Pt₁₂NbTi₃ (P4/mmm, tetragonal), neutral Ti_{Pt} center (site 2 of 5), 32-atom supercell, referenced to the pure elements by DFT-PBEsol -> defect formation energy -0.89 eV
Al₂GaInP₄ (I4̄, tetragonal), neutral Inᵢ center, 32-atom supercell, referenced to the pure elements by DFT-r2SCAN -> defect formation energy 5.25 eV
AlGa₂In₄As₇ (R3m, rhombohedral), neutral Al_{Ga} center (site 1 of 2), 56-atom supercell, referenced to the pure elements by r2SCAN+D4 -> defect formation energy -0.35 eV
CoIrLaO₆ (P312, trigonal), neutral Hᵢ center, 27-atom supercell, referenced to the pure elements by DFT-HSE06 (remark: doubtful: it includes the strain energy of another functional's geometry) -> defect formation energy -1.20 eV
Al₂InNiIr₂Ti₃ (Amm2, orthorhombic), neutral V_{Ti} center (site 2 of 2), 27-atom supercell, referenced to the pure elements by DFT-PBEsol -> defect formation energy 3.18 eV
Sn₂PbSrO₆ (Imm2, orthorhombic), neutral V_{O} center (site 2 of 3), 30-atom supercell, referenced to the pure elements by MS-PBEl (remark: doubtful: it includes the strain energy of another functional's geometry) -> defect formation energy 3.86 eV
CaSn2S5 (Pmmn), neutral S vacancy (4-fold site), 32-atom cell, from the pure elements by optB86b-vdW (remark: doubtful: it includes the strain energy of another functional's geometry) -> defect formation energy 1.76 eV
Ga₄Co₂Zr₃ (P6̄, hexagonal), neutral Ga_{Co} center (next to 3 Ga and 6 Zr), 27-atom supercell, referenced to the pure elements by DFT-PBEsol -> defect formation energy -0.09 eV
Hf2Se3Te (P2/m), neutral Li interstitial, 24-atom cell, from the pure elements by vdW-DF-cx (remark: doubtful: it includes the strain energy of another functional's geometry) -> defect formation energy -1.53 eV
La₃N₂S (P3̄m1, trigonal), neutral Cᵢ center, 24-atom supercell, referenced to the pure elements by DFT (LDA) (remark: doubtful: it includes the strain energy of another functional's geometry) -> defect formation energy 1.14 eV
CaRhCu4 (F-43m), neutral Ca vacancy, 24-atom cell, from the pure elements by DFT-PBEsol -> defect formation energy 3.22 eV
Bi₅SbS₃Te₆, neutral Bi_{S} center (site 2 of 3) in a sheet, 30-atom supercell, referenced to the pure elements by DFT-r2SCAN (remark: doubtful: the cells may differ in a second way, such as a distortion that only some of them made, so their differences needn't come from the stated change) -> defect formation energy 1.25 eV
PtPd14Bi (Amm2), neutral Pt-on-Pd antisite (site 7 of 7), 32-atom cell, from the pure elements by MS-PBEl (remark: doubtful: it includes the strain energy of another functional's geometry) -> defect formation energy 0.05 eV
Pb₂SrCs₂Se₄ (C2/m, monoclinic), neutral Se_{Pb} center, 27-atom supercell, referenced to the pure elements by DFT-PBEsol -> defect formation energy 1.16 eV
Sn₄Ir₃RhBa₂ (P4̄m2, tetragonal), neutral V_{Sn} center (site 3 of 3), 30-atom supercell, referenced to the pure elements by DFT-PBEsol -> defect formation energy 3.20 eV
WNb₅CN₅ (Cm, monoclinic), neutral V_{N} center (site 5 of 5), 36-atom supercell, referenced to the pure elements by DFT-r2SCAN -> defect formation energy 2.95 eV